First-principles data

crystal, space group, system, theory, E_surf [J/m^2]
orthorhombic lanthanum cobalt silicide (LaCoSi2), "Cmcm, no. 63", (151) surface, DFT (r2SCAN), 1.35